First-principles data

Cd₅SeTe₄ (Cm, monoclinic)
functional: DFT (PBE)
mean electron effective mass: 0.06 m_e

Li₃PSe₃S (Cm, monoclinic)
functional: DFT (PBE)
remark: doubtful
mean electron effective mass: 1.11 m_e